{"formula": "In2CO(11-20) slab", "sg": "P-6m2, no. 187", "case": "7.7 Å thick film", "xc": "DFT (PBEsol)", "remark": "doubtful", "density of states within about 0.2 eV of the Fermi level [states/eV per atom]": 0.047}